Simulation summary

We ran PBEsol on the neutral Vac(C) defect in Si3CGe2 in No. 119 (30-atom cell) and found that its average outward breathing displacement of the defect's nearest neighbours is -0.030 Å and its maximum atomic displacement in the host lattice is 0.229 Å.

We ran PBE on Rb3PtO2 in No. 136 and found that its bulk modulus is 27 GPa.

When Pb2MoWO8 in I-4 is calculated with PBE, the volume is 15.8 A^3/atom.

When the (110) surface of Co2ZnGe in Fm-3m (6.0 Å film) is calculated with PBEsol, the specific surface energy is 1.69 J m⁻².